{"compound": "three-step thermal ALD of Mo on the Mo(110) surface with sequential MoCl₅, O₂ and H₂ exposures", "system": "doses: 10 Pa for 2 s then 100 Pa for 10 s then 100 Pa for 10 s, with 5 s purges", "method": "a mean-field microkinetic model on rev-vdW-DF2 (worse than guessing on published processes)", "remark": "this model missed its lab check; saturation is unsure, as dense layers rebuild the surface; no growth of Mo, with solid MoO2 favoured; that may be false, as this functional puts deposition too far uphill", "net Mo growth per cycle (100 °C) [atoms/nm²]": 0.00, "net Mo growth per cycle (200 °C) [atoms/nm²]": 0.00, "net Mo growth per cycle (300 °C) [atoms/nm²]": 0.00, "net Mo growth per cycle (400 °C) [atoms/nm²]": 0.00}